When S-doped Σ13 (431)[-111] symmetric tilt grain boundary in fcc Cu (substituting on the most open Cu site, one solute atom per 0.98 nm²) is calculated with r2SCAN meta-GGA (remark: this method missed its lab check), the energy of the segregated solute minus that of the solute on a substitutional site in bulk Cu is -0.52 eV.